DFT results

r²SCAN+rVV10 predicts that a surface Ru atom (bonded to 6 Al and 4 Ru, and to Br of the adsorbate; 0.1 Å above the adsorbate-free surface's top heavy atom; one of 2 alike) beside intact adsorbed SiBr4 on RuAl(110) (clean surface) (θ = 1.00 nm⁻²) (remark: at best metastable, as a reacted form is lower) has a Ru-Al bond length (min) of 2.58 Å, a max. Ru-Al bond distance of 2.63 Å, a smallest bonded Ru–Ru distance of 2.95 Å, a d_max(Ru–Ru) of 3.07 Å and a Ru–Br(ads) bond length of 2.65 Å.
DFT (PBEsol) predicts that the solute In on the (110) surface of Mo (Im-3m) ((5 4 -1) vicinal without reconstruction, 11.5 Å wide terraces separated by steps running along [1-11], In–In spacing 8.1 Å parallel to the steps, with respect to In replacing an outermost-layer Mo atom midway between steps) (remark: not checked against measurements) has a site energy for substitution of a step-edge Mo atom of -0.13 eV, a relative energy of the solute on a first-layer Mo lattice site at the base of the step of 1.23 eV, an E_site (solute adatom attached to the step, μ_Mo = E_bulk per atom) of -0.05 eV and an energy of the terrace adatom site, with the extra Mo atom at its bulk chemical potential of 0.71 eV.